Within rev-vdW-DF2, the reaction Mo((CH3)3CN)2Cl2* + BH2* → Mo((CH3)3CN)2Cl* + BH2Cl* on Mo(110) (remark: this method missed its lab check) is found to have an activation energy relative to the separately adsorbed reactants of 0.93 eV.